DFT results

1. diamond cubic elemental silicon [No. 227], Te_Si–Fᵢ complex, charge 0, spin 1/2, about C3v symmetry, nucleus: Te with 4 Si at 2.61 to 2.90 Å, part of the defect, 2.61 Å from the atom with the most spin: HSE06 hybrid DFT (remark: the cell is far too small for this state; sensitive to the k-mesh; the isotropic part lacks core polarization; in a test radical the isotropic part was over 25% off the all-electron value) isotropic ¹²⁵Te hyperfine coupling a -1699 MHz, anisotropic ¹²⁵Te hyperfine constant b (A∥ = a + 2b) -39.9 MHz